When Au on the Fe site (Au_Fe) in intermetallic Fe4PtPd (F-43m) (25% Au) is calculated with AM05, the near-Fermi-level density of states (DOS, window half-width ≈ 0.4 eV) is 0.713 states/eV per atom, the spin polarization around the Fermi energy is -41.70 %, the total spin moment m_s of the cell is 8.901 μ_B and the largest local spin magnetic moment μ_spin is 2.710 μ_B.
We ran r²SCAN on intermetallic Ti2Sn (Cmcm) and found that its near-Fermi-level density of states (DOS, window half-width ≈ 0.4 eV) is 1.028 states/eV per atom.
When silver antimonide (AgSb) (P2_1/m) is calculated with PET-OMat-S (machine-learned potential) (remark: doubtful), the mean atomic volume is 23 Å³/atom.
When Pb on the Si site (Pb_Si) in K2NiF4-type dicalcium silicate (I4/mmm) (1 in 5) is calculated with PBEsol, the substitution energy is 8.6 eV.
When Si on the P site (Si_P) in Al3 Ga1 P1 Sb3 (Amm2) (1 in 4) is calculated with HSE06, the calculated largest gap near E_F is 1.029 eV and the calculated HOMO-LUMO gap is 0.000 eV.
We ran r2SCAN+D4 on a neutral P vacancy (site 4 of 4) in In4P2AsSb (Pm) (32-atom cell) (remark: doubtful) and found that its total spin moment m_s of the cell is 0.444 μ_B and its largest local spin magnetic moment μ_spin is 0.046 μ_B.
When Ru5Co3 (P3m1) is calculated with PBEsol, the magnetic moment is 0.4 μ_B/atom.
As measured, Zn2TiO4 (P4322) has a formation enthalpy of -1649.8 kJ/mol, or -2.4427 eV/atom (tetragonal, 298 K). We ran HSE06 on zinc orthotitanate (Zn2TiO4) (P4_322) (remark: doubtful: it includes the strain energy of another functional's geometry) and found that its heat of formation is -2.3 eV atom⁻¹.